Computed values

1. Ca2LaAlN (P4/mmm, No. 123): r2SCAN ΔHf -0.74 eV atom⁻¹
2. NH4CsBr2 (I41/amd, No. 141): r2SCAN electron occupation of the 5p subshell per cesium atom 6.0, Cs 5p-band center vs. VBM (occupied states) -6.26 eV, electron occupation of the 2p subshell per nitrogen atom 4.2, N 2p-band center vs. VBM (occupied states) -8.01 eV, electron occupation of the 1s subshell per hydrogen atom 0.4, H 1s-band center vs. VBM (occupied states) -8.00 eV